With PBEsol, we obtain for C54 TiGe2 (Fddd) (-1.5% uniaxial strain along [001], other dimensions held) (remark: without LO-TO splitting) a highest-frequency Γ mode without LO–TO splitting of 338 cm^-1.